At the r2SCAN+rVV10//rev-vdW-DF2 level, AlH(CH3) adsorbed on Al/Co-terminated CoAl(110) (remark: the same calculation in rev-vdW-DF2 missed its lab check; the slab's lower magnetic state isn't used) shows a formation energy relative to Al(s) and CH<sub>4</sub>(g) of -1.77 eV.